Calculated properties

Rh(111) clean surface, reaction Et* → CH2=CH2* + H* (ligand's decomposition on a metal; following C2H6 → Et* + H), 0.99 nm² cell; r²SCAN+rVV10 (remark: r2SCAN+rVV10's magnetism here may be an artefact); Bader net atomic charge on the reacting Rh atom, transition state: 0.06 e; Bader net atomic charge on the reacting H atom, transition state: 0.02 e